Simulation summary

| Crystal | System | Method | Remark | Result |
|---|---|---|---|---|
| Sb-doped 3C-SiC (F-43m) with 3.12% of the C sites substituted (1.5×10²¹ cm⁻³) | regularly spaced neutral dopants, constrained to the pristine r2SCAN cell, no SO coupling | TASK on r2SCAN geometries | not checked against measurements | relative band velocity at EF (doped/undoped, with the dopant-array band-folding correction) 1.01; fraction of spectral weight remaining in the unfolded band at the Fermi surface (FS) 74 %; Sb contribution to the band at the Fermi level 5.8 %; projected weight of the undoped band on the atom to be replaced, at the Fermi surface 0.9 % |
| bare RuAl(110) | surface Ru atom (bonded to 6 Al and 4 Ru, and to Cl of the adsorbate; level with the adsorbate-free surface's top heavy atom; one of 2 alike) beside reacted SOCl2 (split into OS (on Al and Ru) and 2 × Cl (on Al and Ru)), coverage 1.00 per nm² | r2SCAN+rVV10 | other products may be lower | distance from Ru to its nearest bonded Al neighbour 2.53 Å; distance from Ru to its farthest bonded Al neighbor 2.67 Å; smallest bond length d(Ru–Ru) 2.93 Å; longest Ru–Ru bond length 3.02 Å; substrate–adsorbate bond distance d(Ru–Cl) 2.46 Å |
| methylated amorphous SiO2 (a model of SiOCH), with 2.8 Si-CH3 and 1.4 OH per nm² | reaction C-H* + RuO4 → C-(RuO4·H)* at a full inhibitor layer of pivalic acid (bound by tBuCOOH + OH* → C5H9O2* + H2O; 0.7 per nm²), 1.45 nm² cell | ωB97M-V//r2SCAN+rVV10 | not checked against measurements; one patch of a glass that a learned potential made; the slab may have a lower form | apparent barrier (transition state vs. separated reactants) 0.92 eV; activation barrier from the adsorbed state 1.52 eV; ΔETS = ETS(with inhibitor) − ETS(without inhibitor), best site on each surface 0.13 eV; energy change of reaction from isolated reactants to adsorbed products -2.05 eV |
| Si2Cl6 adsorbed on Si-terminated HfSi(210) (axes b < c < a) | - | RPBE//rev-vdW-DF2 | the same calculation in rev-vdW-DF2 missed its lab check; a pose with a barely broken bond is lower; some starts fell apart, so it may be short-lived | adsorption energy (negative values indicate binding) 0.33 eV; formation energy (gas-phase references: HCl, SiH4, H2) -3.68 eV |